Relaxed structures from a DFT study of an N vacancy near the interface of Si3N4 on the polar faces of Al0.25Ga0.75N

They can include metastable forms and reference structures, such as a clean host or a free molecule. Learned potentials proposed many of the starting structures, and made any amorphous part.

A periodic cell (Al20Ga55H21N145Si50, charge +2, net moment 1 μB), relaxed in HSE06:
291
Lattice="11.4786 0 0 -0.4415 11.4701 0 -0.3003 -0.2072 23.7841" pbc="T T T"
H 7.295 10.318 0.022
N 10.195 1.199 0.476
N 0.035 6.627 0.538
N 9.172 4.403 0.677
N 6.99 1.978 0.811
N 3.829 2.712 0.829
N 0.748 3.518 0.834
N 6.085 5.025 0.761
N 2.12 8.898 0.845
N 10.559 9.676 0.835
N 4.303 11.074 0.769
N 8.302 7.369 0.928
N 5.24 8.04 0.914
N 1.633 0.412 0.975
N 3.096 5.802 0.985
N 7.468 10.419 1.011
Ga 8.745 2.491 1.226
Al 0.4 1.676 1.348
Ga 10.137 7.851 1.32
Al 9.248 10.97 1.309
Ga 6.532 0.271 1.411
Ga 3.365 0.891 1.423
Ga 5.681 3.19 1.382
Ga 2.573 4.084 1.447
Ga 10.949 4.865 1.379
Ga 7.828 5.564 1.426
Al 4.765 6.266 1.444
Ga 1.784 7.049 1.356
Al 0.836 10.185 1.417
Ga 6.981 8.632 1.533
Ga 3.898 9.329 1.485
N 9.225 10.93 3.242
N 0.352 1.749 3.275
N 8.79 2.506 3.252
N 10.961 4.835 3.304
N 10.096 7.833 3.311
N 0.853 10.069 3.337
N 6.524 0.197 3.369
N 3.491 0.948 3.381
N 5.656 3.314 3.351
N 2.571 4.045 3.402
N 7.821 5.536 3.363
N 4.827 6.325 3.373
N 1.731 7.11 3.374
N 3.892 9.317 3.419
N 6.943 8.61 3.455
Ga 1.686 0.444 3.896
Ga 10.094 1.238 3.933
Ga 6.993 2.007 3.905
Ga 0.804 3.509 3.949
Ga 9.199 4.273 3.929
Al 3.042 5.82 3.891
Ga -0.024 6.588 3.947
Ga 8.308 7.328 3.936
Ga 10.543 9.649 3.904
Ga 3.901 2.748 3.972
Al 6.08 5.044 3.957
Al 5.206 8.074 4
Al 2.138 8.851 3.987
Ga 7.448 10.434 3.955
Ga 4.343 11.139 4.022
N 2.995 5.836 5.838
N 1.689 0.447 5.891
N 10.097 1.21 5.9
N 6.985 1.95 5.892
N 3.889 2.742 5.922
N 0.773 3.532 5.915
N 9.248 4.288 5.893
N 6.098 5.032 5.85
N -0.029 6.539 5.946
N 8.316 7.343 5.92
N 5.186 8.124 5.89
N 2.157 8.849 5.9
N 10.53 9.626 5.912
N 7.426 10.449 5.923
N 4.369 11.123 5.982
Ga 10.103 7.829 6.332
Al 6.545 0.21 6.521
Ga 3.455 0.958 6.545
Ga 0.386 1.726 6.542
Ga 8.753 2.483 6.493
Ga 5.662 3.244 6.514
Ga 2.569 4.042 6.503
Al 10.976 4.771 6.5
Ga 7.86 5.523 6.464
Ga 4.769 6.311 6.493
Al 1.736 7.091 6.465
Ga 6.956 8.652 6.477
Al 3.891 9.366 6.51
Ga 0.836 10.14 6.536
Ga 9.204 10.908 6.538
N 6.546 0.208 8.432
N 8.749 2.502 8.442
N 10.985 4.77 8.403
N 7.815 5.524 8.41
N 1.731 7.104 8.366
N 6.935 8.636 8.432
N 3.91 9.331 8.406
N 3.435 1 8.514
N 0.415 1.688 8.525
N 5.628 3.273 8.478
N 2.61 4.005 8.474
N 4.83 6.314 8.463
N 0.848 10.19 8.527
N 9.214 10.9 8.505
Ga 9.191 4.296 9.031
Al 6.08 5.006 9.048
Ga 0.09 6.465 9.047
Ga 8.116 7.288 9.036
Al 5.191 8.092 9.024
Ga 10.075 1.273 9.114
Ga 6.972 1.994 9.092
Al 3.903 2.755 9.098
Ga 0.864 3.485 9.138
Ga 3.048 5.796 9.091
Ga 2.163 8.861 9.129
Ga 7.42 10.416 9.109
Ga 4.317 11.134 9.065
Al 1.753 0.48 9.168
Ga 10.639 9.998 9.36
N 9.195 4.318 10.943
N 6.131 5.005 10.936
N -0.026 6.655 10.918
N 8.363 7.393 10.886
N 5.216 8.087 10.906
N 3.904 2.771 10.995
N 2.962 5.846 11.028
N 4.267 11.049 11.001
N 1.685 0.451 11.079
N 10.063 1.298 11.051
N 7.037 1.986 11.057
N 0.819 3.5 11.123
N 2.181 8.813 11.081
N 7.433 10.418 11.059
N 10.563 9.789 11.263
Ga 10.961 4.854 11.542
Ga 6.457 0.18 11.605
Al 8.779 2.584 11.583
Ga 5.667 3.229 11.643
Ga 7.86 5.61 11.592
Ga 4.784 6.273 11.566
Ga 10.103 7.915 11.603
Ga 6.976 8.611 11.573
Al 3.937 9.27 11.614
Ga 3.478 0.974 11.71
Al 0.353 1.706 11.654
Al 1.682 7.082 11.685
Ga 2.61 4.058 11.794
Ga 9.097 11.065 11.833
Ga 0.988 10.135 11.927
H 0.234 1.48 13.224
H 3.657 1.11 13.283
N 6.102 0.044 13.433
N 8.949 2.952 13.38
N 10.805 5.206 13.447
N 6.98 8.266 13.436
N 8.088 5.774 13.485
N 5.015 6.103 13.451
N 1.385 7.169 13.537
N 9.989 7.815 13.478
N 4.06 8.691 13.549
N 5.575 3.143 13.73
N 2.951 4.289 13.656
N 9.03 0.008 13.816
N 1.582 9.84 13.822
H 6.544 3.401 13.947
H -0.012 4.54 13.882
Si 9.16 4.57 13.935
Si 8.396 7.415 14.013
Si 5.488 7.612 14.047
H 4.266 9.619 13.953
Si -0.215 6.847 14.121
Si 4.55 4.656 14.224
H 0.458 2.648 14.315
Si 2.388 8.348 14.323
H 9.329 10.993 14.384
Si 5.623 1.367 14.48
Si 6.959 11.207 14.502
Si 8.851 1.745 14.581
N 0.556 3.405 14.998
Si 2.177 3.914 15.129
Si 0.901 10.614 15.121
N 7.277 1.402 15.159
N 1.532 0.815 15.379
N 10.676 10.66 15.528
N 9.21 4.322 15.595
N 3.377 2.753 15.7
N 5.69 7.663 15.749
N 8.464 7.862 15.707
N 4.667 0.486 15.771
N 10.114 1.848 15.764
N 6.588 10.185 15.786
N 4.7 4.846 15.948
N -0.391 6.795 15.861
Si 10.627 3.468 16.03
N 2.809 8.051 16.001
Si -0.09 0.814 16.145
Si 3.029 1.194 16.146
H 9.033 5.1 16.215
N 1.944 5.265 16.247
Si 7.035 8.597 16.297
Si 4.373 7.936 16.749
N 1.281 10.02 16.745
Si 4.534 3.356 16.848
Si 9.802 7.587 16.753
Si 5.269 10.874 16.785
H 6.425 2.077 16.944
Si 0.49 5.758 17.009
Si 3.434 5.405 17.059
Si -0.37 10.201 17.152
N 4.239 9.583 17.371
N 11.072 4.223 17.469
Si 2.508 9.167 17.452
N 5.686 2.371 17.586
H 6.81 6.054 17.696
N 2.589 1.369 17.785
N 10.293 8.919 17.787
N -0.143 0.317 17.859
N 9.4 6.432 17.939
N 6.838 0.128 18.033
N 4.05 6.713 17.951
N 7.078 8.776 18.006
N 3.489 4.016 18.058
H 2.037 0.63 18.191
N 0.6 6.757 18.436
H 8.729 2.155 18.564
Si 7.929 5.997 18.652
Si 7.365 10.369 18.735
Si 2.674 2.739 18.799
Si 10.063 3.897 18.91
Si 5.896 1.287 19.016
N 9.655 2.216 18.974
N 8.357 4.435 19.202
Si 10.566 6.52 19.228
N 2.109 8.851 19.183
Si 10.363 0.689 19.275
N 8.975 10.679 19.351
Si 10.104 9.303 19.49
Si 6.499 8.129 19.57
Si 4.271 6.285 19.674
N 4.979 -0.065 19.813
N 1.304 3.036 19.829
Si 1.601 7.271 19.786
N 10.935 4.987 19.934
N 3.822 2.295 19.972
N 5.421 4.911 20.031
N 2.56 5.867 20.124
N 7.495 6.865 20.101
N 4.892 7.931 20.119
N 6.399 2.489 20.229
N 9.891 7.779 20.169
N 6.64 9.756 20.172
Si 7.103 4.061 20.293
N 2.138 0.323 20.355
N -0.028 9.893 20.436
Si 1.716 10.068 20.423
Si 1.13 4.665 20.469
Si 4.895 3.37 20.613
Si 3.77 0.734 20.652
Si 4.782 9.741 20.653
Si 1.128 1.602 20.904
N 10.989 0.937 20.997
H -0.385 10.704 20.954
Si 8.687 7.377 21.32
H 0.145 8.225 21.348
N 0.692 7.366 21.399
N 3.138 9.89 21.519
Si 7.26 10.089 21.77
N 8.373 0.274 22.019
N 7.343 4.328 22.035
N 0.773 4.83 22.186
N 9.541 6.031 22.216
N 8.196 8.739 22.188
H 7.562 0.833 22.301
N 4.064 0.941 22.331
N 4.502 3.645 22.268
N 5.53 10.147 22.258
Si 9.809 1.253 22.364
N 1.663 2.293 22.397
N 10.104 3.033 22.384
H 5.456 6.146 22.397
Si -0.173 6.238 22.483
Si 8.954 4.405 22.681
Si 5.757 4.754 22.783
Si 4.049 10.827 22.798
Si 3.417 2.412 22.888
Si 0.365 3.347 22.89
H 1.886 8.684 23.608
H 10.209 9.45 23.596
H 7.952 7.331 23.701
H 4.972 7.887 23.678

A periodic cell (Al20Ga55H21N145Si50, charge +1), relaxed in HSE06:
291
Lattice="11.4786 0 0 -0.4415 11.4701 0 -0.3003 -0.2072 23.7841" pbc="T T T"
H 7.324 10.303 0.028
N 10.197 1.196 0.481
N 0.037 6.628 0.537
N 9.172 4.405 0.681
N 6.991 1.975 0.808
N 3.83 2.71 0.832
N 0.749 3.519 0.838
N 6.088 5.023 0.766
N 10.562 9.675 0.839
N 4.304 11.072 0.77
N 8.304 7.368 0.926
N 5.244 8.039 0.922
N 2.119 8.897 0.858
N 1.634 0.408 0.977
N 3.096 5.803 0.98
N 7.476 10.415 1.019
Ga 8.746 2.491 1.237
Ga 10.139 7.851 1.333
Al 9.255 10.965 1.33
Ga 6.537 0.266 1.415
Ga 3.364 0.889 1.433
Al 0.403 1.676 1.357
Ga 5.685 3.187 1.391
Ga 10.951 4.869 1.392
Ga 7.831 5.567 1.44
Ga 1.782 7.047 1.375
Al 0.833 10.182 1.437
Ga 2.576 4.087 1.455
Al 4.763 6.265 1.453
Ga 3.899 9.326 1.495
Ga 6.988 8.626 1.55
N 0.354 1.75 3.278
N 8.792 2.503 3.255
N 10.962 4.841 3.312
N 10.098 7.831 3.303
N 9.233 10.921 3.257
N 6.527 0.194 3.371
N 3.492 0.947 3.386
N 5.659 3.314 3.355
N 2.572 4.046 3.406
N 7.825 5.54 3.371
N 4.825 6.324 3.378
N 1.725 7.107 3.382
N 3.895 9.315 3.424
N 0.849 10.066 3.352
N 6.95 8.604 3.464
Ga 1.684 0.441 3.91
Ga 10.097 1.233 3.943
Ga 6.995 2.005 3.916
Ga 9.2 4.274 3.941
Al 3.039 5.822 3.909
Ga 3.902 2.748 3.982
Ga 0.802 3.513 3.959
Al 6.084 5.047 3.968
Ga -0.039 6.6 3.99
Ga 8.332 7.331 3.976
Al 5.213 8.072 4.011
Al 2.138 8.848 3.998
Ga 10.541 9.623 3.952
Ga 7.452 10.429 3.968
Ga 4.344 11.137 4.03
N 2.994 5.837 5.846
N 1.689 0.446 5.896
N 10.098 1.208 5.903
N 6.985 1.949 5.896
N 3.89 2.742 5.928
N 0.773 3.533 5.92
N 9.248 4.285 5.897
N 6.1 5.033 5.856
N 8.333 7.345 5.931
N 5.191 8.123 5.895
N 2.163 8.848 5.905
N 10.526 9.599 5.939
N 7.425 10.448 5.928
N -0.038 6.545 5.957
N 4.369 11.123 5.986
Al 6.547 0.207 6.527
Ga 8.757 2.483 6.5
Ga 5.664 3.247 6.523
Ga 2.567 4.045 6.512
Al 10.977 4.78 6.511
Ga 7.864 5.533 6.479
Ga 4.769 6.312 6.505
Al 1.723 7.09 6.479
Ga 6.97 8.641 6.49
Al 3.896 9.361 6.519
Ga 0.83 10.134 6.543
Ga 9.21 10.9 6.542
Ga 3.453 0.957 6.554
Ga 0.386 1.728 6.552
Ga 10.099 7.819 6.592
N 6.544 0.209 8.435
N 8.752 2.496 8.446
N 10.982 4.786 8.41
N 7.824 5.541 8.419
N 1.705 7.106 8.373
N 6.966 8.623 8.44
N 3.926 9.326 8.412
N 3.433 1.002 8.521
N 0.417 1.699 8.53
N 5.632 3.282 8.484
N 2.609 4.009 8.477
N 4.82 6.314 8.468
N 0.853 10.193 8.529
N 9.216 10.903 8.505
Ga 9.193 4.3 9.021
Al 6.095 5.028 9.046
Ga -0.054 6.593 8.983
Ga 8.303 7.333 8.977
Al 5.224 8.083 9.023
Ga 10.083 1.26 9.113
Ga 6.975 1.996 9.091
Al 3.901 2.762 9.099
Ga 0.85 3.515 9.132
Ga 3.016 5.811 9.086
Ga 2.166 8.854 9.118
Ga 7.423 10.407 9.098
Ga 4.316 11.133 9.064
Al 1.741 0.478 9.17
Ga 10.617 9.894 9.302
N 9.196 4.317 10.939
N 6.131 5.008 10.936
N -0.035 6.667 10.902
N 8.371 7.395 10.876
N 5.219 8.086 10.906
N 3.904 2.774 10.998
N 2.959 5.85 11.029
N 4.267 11.05 11.002
N 1.688 0.458 11.086
N 10.066 1.3 11.051
N 7.038 1.985 11.058
N 0.818 3.507 11.122
N 2.183 8.816 11.076
N 7.433 10.416 11.053
N 10.563 9.779 11.238
Ga 10.964 4.875 11.512
Ga 6.461 0.176 11.598
Al 0.354 1.716 11.649
Al 8.783 2.587 11.575
Ga 5.67 3.235 11.633
Ga 7.866 5.624 11.566
Ga 4.781 6.274 11.556
Ga 10.101 7.911 11.605
Ga 6.988 8.598 11.552
Al 3.937 9.267 11.602
Ga 3.481 0.976 11.707
Al 1.666 7.083 11.662
Ga 2.606 4.064 11.785
Ga 9.107 11.056 11.801
Ga 0.978 10.133 11.901
H 0.236 1.499 13.222
H 3.686 1.119 13.284
N 6.101 0.038 13.428
N 8.948 2.952 13.375
N 10.803 5.21 13.434
N 5.012 6.105 13.448
N 6.981 8.27 13.43
N 8.088 5.776 13.472
N 1.383 7.168 13.529
N 9.988 7.822 13.486
N 4.058 8.691 13.545
N 5.574 3.144 13.729
N 2.95 4.287 13.655
N 9.027 0.009 13.809
N 1.576 9.841 13.815
H 6.543 3.401 13.944
H -0.01 4.545 13.859
Si 9.16 4.573 13.918
H 4.264 9.621 13.943
Si 8.393 7.415 14.004
Si 5.488 7.615 14.036
Si -0.217 6.848 14.113
Si 4.549 4.657 14.217
H 0.453 2.655 14.304
Si 2.384 8.348 14.31
H 9.325 10.993 14.371
Si 5.618 1.365 14.466
Si 6.958 11.205 14.494
Si 8.848 1.743 14.571
N 0.555 3.404 14.996
Si 2.175 3.914 15.123
Si 0.899 10.613 15.114
N 7.272 1.401 15.153
N 1.529 0.814 15.379
N 10.674 10.661 15.527
N 9.211 4.329 15.582
N 3.372 2.752 15.701
N 5.687 7.664 15.744
N 8.46 7.859 15.706
N 4.665 0.485 15.768
N 10.108 1.849 15.761
N 6.589 10.187 15.784
N 4.698 4.845 15.946
N -0.391 6.795 15.859
Si 10.622 3.47 16.02
N 2.806 8.051 15.995
Si -0.093 0.816 16.14
Si 3.027 1.193 16.143
H 9.038 5.111 16.198
N 1.942 5.263 16.248
Si 7.032 8.597 16.291
Si 9.801 7.586 16.747
Si 4.371 7.936 16.74
N 1.279 10.022 16.743
Si 4.532 3.355 16.844
Si 5.268 10.874 16.779
H 6.418 2.072 16.935
Si 0.487 5.758 17.004
Si 3.433 5.404 17.055
Si -0.371 10.203 17.148
Si 2.506 9.166 17.445
N 4.237 9.583 17.367
N 11.066 4.222 17.463
N 5.685 2.371 17.582
H 6.808 6.052 17.694
N 2.59 1.367 17.785
N 10.292 8.919 17.784
N -0.146 0.319 17.858
N 9.399 6.434 17.938
N 4.048 6.713 17.947
N 6.838 0.128 18.031
N 7.077 8.776 18.003
N 3.49 4.016 18.058
H 2.035 0.629 18.19
N 0.599 6.755 18.435
H 8.737 2.151 18.542
Si 7.928 5.997 18.649
Si 7.363 10.369 18.731
Si 2.673 2.739 18.798
Si 10.061 3.896 18.905
Si 5.897 1.288 19.013
N 9.653 2.215 18.974
N 8.355 4.435 19.201
Si 10.565 6.519 19.225
N 2.107 8.85 19.18
Si 10.362 0.689 19.275
N 8.973 10.679 19.35
Si 10.103 9.302 19.486
Si 6.498 8.13 19.566
Si 4.27 6.286 19.67
N 4.978 -0.062 19.811
N 1.303 3.036 19.828
Si 1.599 7.271 19.784
N 10.933 4.985 19.93
N 3.819 2.297 19.975
N 5.419 4.912 20.03
N 2.559 5.867 20.122
N 7.494 6.865 20.098
N 4.891 7.932 20.116
N 6.397 2.49 20.227
N 9.891 7.779 20.168
N 6.638 9.757 20.169
Si 7.103 4.061 20.295
N 2.136 0.324 20.356
N -0.029 9.893 20.433
Si 1.716 10.067 20.42
Si 1.126 4.664 20.469
Si 4.894 3.372 20.614
Si 3.769 0.735 20.653
Si 4.781 9.743 20.65
Si 1.127 1.603 20.905
H -0.386 10.705 20.95
N 10.987 0.938 20.998
Si 8.687 7.376 21.319
H 0.143 8.223 21.346
N 0.691 7.365 21.397
N 3.137 9.891 21.516
Si 7.257 10.091 21.768
N 8.372 0.274 22.022
N 7.344 4.327 22.036
N 0.77 4.829 22.184
N 9.541 6.03 22.215
N 8.194 8.74 22.181
H 7.565 0.828 22.324
N 4.063 0.94 22.332
N 4.504 3.644 22.27
N 5.528 10.148 22.255
Si 9.809 1.252 22.374
N 1.663 2.294 22.398
N 10.104 3.032 22.387
H 5.457 6.142 22.4
Si -0.172 6.238 22.489
Si 8.954 4.405 22.688
Si 5.759 4.751 22.792
Si 4.048 10.826 22.801
Si 3.418 2.411 22.893
Si 0.365 3.348 22.895
H 1.881 8.683 23.621
H 10.216 9.455 23.601
H 7.951 7.327 23.7
H 4.978 7.885 23.686

A periodic cell (Al20Ga55H21N145Si50, charge +1), relaxed in HSE06:
291
Lattice="11.4786 0 0 -0.4415 11.4701 0 -0.3003 -0.2072 23.7841" pbc="T T T"
H 7.322 10.304 0.028
N 10.197 1.196 0.481
N 0.036 6.628 0.538
N 9.172 4.405 0.681
N 6.991 1.975 0.809
N 3.829 2.71 0.833
N 0.749 3.519 0.838
N 6.087 5.024 0.767
N 10.561 9.675 0.84
N 4.303 11.072 0.771
N 8.304 7.368 0.926
N 5.244 8.039 0.922
N 2.119 8.897 0.858
N 1.634 0.409 0.978
N 3.095 5.803 0.98
N 7.475 10.415 1.019
Ga 8.746 2.491 1.237
Ga 10.138 7.851 1.333
Al 9.255 10.965 1.33
Ga 6.537 0.266 1.416
Ga 3.364 0.889 1.433
Al 0.402 1.676 1.357
Ga 5.684 3.187 1.391
Ga 10.95 4.869 1.392
Ga 7.831 5.567 1.441
Ga 1.781 7.047 1.376
Al 0.833 10.182 1.436
Ga 2.575 4.087 1.456
Al 4.763 6.265 1.454
Ga 6.987 8.626 1.55
Ga 3.899 9.326 1.495
N 0.354 1.75 3.279
N 8.792 2.503 3.255
N 10.962 4.841 3.312
N 10.098 7.831 3.303
N 9.232 10.922 3.257
N 6.526 0.195 3.371
N 3.491 0.947 3.386
N 5.659 3.314 3.355
N 2.572 4.046 3.407
N 7.825 5.54 3.371
N 4.825 6.324 3.378
N 1.725 7.108 3.383
N 3.894 9.315 3.424
N 0.849 10.066 3.352
N 6.95 8.604 3.464
Ga 1.684 0.441 3.91
Ga 10.097 1.233 3.943
Ga 6.995 2.005 3.916
Ga 9.2 4.274 3.941
Al 3.038 5.822 3.909
Ga 3.901 2.748 3.982
Ga 0.801 3.514 3.959
Al 6.084 5.047 3.968
Ga -0.04 6.601 3.99
Ga 8.332 7.331 3.976
Al 5.213 8.072 4.011
Al 2.138 8.848 3.998
Ga 10.54 9.623 3.952
Ga 7.452 10.429 3.968
Ga 4.344 11.137 4.031
N 2.993 5.837 5.846
N 1.689 0.446 5.896
N 10.098 1.208 5.903
N 6.985 1.949 5.896
N 3.89 2.742 5.928
N 0.772 3.533 5.92
N 9.248 4.285 5.897
N 6.1 5.033 5.856
N 8.333 7.345 5.931
N 5.191 8.123 5.896
N 2.162 8.848 5.905
N 10.526 9.6 5.939
N 7.425 10.448 5.927
N -0.039 6.546 5.958
N 4.369 11.123 5.986
Al 6.547 0.207 6.527
Ga 8.757 2.483 6.5
Ga 5.664 3.247 6.523
Ga 2.567 4.045 6.512
Al 10.977 4.78 6.511
Ga 7.864 5.533 6.479
Ga 4.769 6.312 6.505
Al 1.722 7.09 6.479
Ga 6.97 8.641 6.49
Al 3.895 9.361 6.519
Ga 0.83 10.134 6.543
Ga 9.21 10.9 6.542
Ga 3.453 0.957 6.554
Ga 0.385 1.728 6.552
Ga 10.099 7.819 6.591
N 6.544 0.209 8.435
N 8.752 2.496 8.446
N 10.982 4.786 8.409
N 7.824 5.541 8.419
N 1.705 7.106 8.373
N 6.965 8.623 8.44
N 3.925 9.326 8.412
N 3.432 1.002 8.521
N 0.416 1.699 8.53
N 5.632 3.281 8.484
N 2.608 4.009 8.477
N 4.819 6.314 8.468
N 0.852 10.193 8.529
N 9.216 10.903 8.505
Ga 9.192 4.3 9.021
Al 6.095 5.028 9.046
Ga -0.053 6.593 8.984
Ga 8.303 7.333 8.977
Al 5.224 8.083 9.023
Ga 10.083 1.26 9.113
Ga 6.974 1.996 9.091
Al 3.901 2.762 9.099
Ga 0.85 3.515 9.132
Ga 3.016 5.811 9.086
Ga 2.165 8.854 9.118
Ga 7.423 10.407 9.098
Ga 4.316 11.133 9.064
Al 1.741 0.478 9.17
Ga 10.617 9.893 9.302
N 9.195 4.317 10.939
N 6.131 5.008 10.937
N -0.035 6.667 10.902
N 8.371 7.394 10.876
N 5.218 8.086 10.906
N 3.904 2.773 10.998
N 2.958 5.85 11.028
N 4.267 11.05 11.002
N 1.687 0.457 11.086
N 10.066 1.299 11.051
N 7.037 1.985 11.058
N 0.817 3.507 11.122
N 2.182 8.815 11.075
N 7.433 10.416 11.053
N 10.562 9.779 11.238
Ga 10.964 4.875 11.512
Ga 6.461 0.175 11.598
Al 0.353 1.716 11.649
Al 8.782 2.587 11.575
Ga 5.67 3.235 11.634
Ga 7.866 5.624 11.567
Ga 4.781 6.274 11.556
Ga 10.101 7.911 11.605
Ga 6.988 8.597 11.552
Al 3.937 9.267 11.602
Ga 3.48 0.976 11.707
Al 1.666 7.083 11.662
Ga 2.605 4.064 11.785
Ga 9.106 11.055 11.802
Ga 0.977 10.133 11.901
H 0.236 1.498 13.222
H 3.683 1.119 13.284
N 6.101 0.038 13.428
N 8.948 2.952 13.376
N 10.803 5.21 13.434
N 5.011 6.105 13.448
N 6.98 8.27 13.43
N 8.088 5.776 13.473
N 1.383 7.169 13.529
N 9.988 7.822 13.485
N 4.058 8.691 13.545
N 5.574 3.144 13.73
N 2.95 4.287 13.655
N 9.027 0.009 13.808
N 1.576 9.841 13.815
H 6.543 3.401 13.945
H -0.01 4.545 13.859
Si 9.16 4.573 13.918
H 4.263 9.621 13.944
Si 8.393 7.415 14.004
Si 5.488 7.615 14.036
Si -0.217 6.848 14.113
Si 4.549 4.657 14.218
H 0.454 2.654 14.304
Si 2.383 8.348 14.31
H 9.325 10.992 14.371
Si 5.619 1.365 14.467
Si 6.958 11.205 14.494
Si 8.848 1.742 14.57
N 0.554 3.404 14.996
Si 2.175 3.914 15.124
Si 0.899 10.613 15.115
N 7.273 1.4 15.153
N 1.529 0.814 15.379
N 10.674 10.662 15.527
N 9.21 4.328 15.582
N 3.372 2.753 15.702
N 5.687 7.664 15.744
N 8.46 7.859 15.706
N 4.665 0.486 15.768
N 10.108 1.849 15.761
N 6.589 10.187 15.784
N 4.698 4.845 15.946
N -0.391 6.795 15.859
Si 10.622 3.47 16.02
N 2.806 8.051 15.995
Si -0.093 0.817 16.14
Si 3.027 1.193 16.143
H 9.036 5.109 16.198
N 1.942 5.263 16.248
Si 7.032 8.597 16.291
Si 9.8 7.586 16.747
Si 4.37 7.937 16.741
N 1.279 10.022 16.744
Si 4.531 3.355 16.844
Si 5.268 10.874 16.779
H 6.418 2.072 16.936
Si 0.487 5.758 17.005
Si 3.433 5.404 17.055
Si -0.372 10.204 17.149
Si 2.506 9.166 17.445
N 4.237 9.583 17.368
N 11.066 4.222 17.463
N 5.685 2.37 17.582
H 6.808 6.055 17.695
N 2.59 1.368 17.786
N 10.291 8.92 17.784
N -0.146 0.319 17.858
N 9.398 6.434 17.938
N 4.048 6.713 17.947
N 6.837 0.128 18.031
N 7.076 8.776 18.003
N 3.49 4.016 18.058
H 2.037 0.629 18.191
N 0.598 6.755 18.435
H 8.734 2.152 18.548
Si 7.928 5.998 18.65
Si 7.363 10.369 18.731
Si 2.673 2.739 18.799
Si 10.061 3.897 18.905
Si 5.897 1.288 19.013
N 9.652 2.216 18.975
N 8.355 4.436 19.201
Si 10.565 6.519 19.226
N 2.107 8.85 19.18
Si 10.362 0.69 19.276
N 8.973 10.679 19.35
Si 10.103 9.302 19.486
Si 6.498 8.13 19.567
Si 4.269 6.286 19.671
N 4.978 -0.061 19.811
N 1.302 3.036 19.829
Si 1.599 7.271 19.785
N 10.932 4.985 19.93
N 3.819 2.297 19.976
N 5.419 4.912 20.03
N 2.559 5.868 20.123
N 7.494 6.866 20.099
N 4.891 7.932 20.117
N 6.397 2.491 20.227
N 9.891 7.779 20.168
N 6.638 9.757 20.17
Si 7.103 4.062 20.295
N 2.136 0.324 20.356
N -0.029 9.894 20.431
Si 1.716 10.068 20.42
Si 1.125 4.664 20.469
Si 4.894 3.372 20.614
Si 3.769 0.735 20.654
Si 4.781 9.743 20.651
Si 1.126 1.603 20.906
N 10.987 0.938 20.998
H -0.387 10.704 20.951
Si 8.687 7.377 21.32
H 0.143 8.224 21.348
N 0.691 7.365 21.398
N 3.137 9.891 21.516
Si 7.258 10.091 21.769
N 8.372 0.275 22.022
N 7.344 4.327 22.036
N 0.77 4.829 22.184
N 9.541 6.03 22.215
N 8.194 8.741 22.182
H 7.564 0.829 22.323
N 4.063 0.94 22.333
N 4.504 3.644 22.271
N 5.528 10.148 22.255
Si 9.809 1.252 22.375
N 1.663 2.295 22.398
N 10.104 3.032 22.388
H 5.458 6.142 22.4
Si -0.172 6.239 22.49
Si 8.954 4.405 22.689
Si 5.759 4.751 22.792
Si 4.048 10.826 22.802
Si 3.418 2.411 22.894
Si 0.364 3.348 22.896
H 1.881 8.683 23.621
H 10.215 9.455 23.601
H 7.95 7.326 23.701
H 4.977 7.885 23.686
